{"compound": "the aqueous reaction HF + H16GeSi9 (SMILES [SiH2]1[SiH]2[SiH2][SiH]3[SiH2][SiH]1[SiH2][GeH]([SiH2]2)[SiH2]3) → H17FGeSi9 (SMILES F[SiH2][SiH]1[SiH2][SiH]2[SiH2][GeH2][SiH2][SiH]([SiH2]1)[SiH2]2)", "system": "undissociated molecules at 1 mol/L in pure water, no explicit solvent", "method": "r2SCAN-D4/SMD//B3LYP-D4", "remark": "checked against only a few measurements; the continuum hydrates HF too weakly", "Gibbs energy of reaction at 25 °C [kJ/mol]": -42.2}